Within PET-OMat-S (machine-learned potential), CaPbMo2O8 in I-4 is found to have a bulk modulus of 69 GPa.
PdMg2O4 in Cmmm was studied in MACE-MPA-0 (machine-learned potential), where its bulk modulus equals 103 GPa.
Sc6Se2Te3S in C2 was studied in PET-OMAD-S (machine-learned potential), where its bulk modulus equals 74 GPa.
Within DFT (PBEsol), Ga3In2P2Sb3 in Cm is found to have a bulk modulus of 56 GPa.
Within PET-OMat-S (machine-learned potential), Zr4TiC5 in I4/mmm is found to have a bulk modulus of 216 GPa.
Au3PdLu in Cm was studied in PET-OMat-S (machine-learned potential), where its bulk modulus equals 122 GPa.
Within MACE-MPA-0 (machine-learned potential), Ba2RuO2Se2 in C2/m is found to have a bulk modulus of 46 GPa.
PtTaZrGe2 in Cm was studied in r2SCAN meta-GGA, where its bulk modulus equals 177 GPa.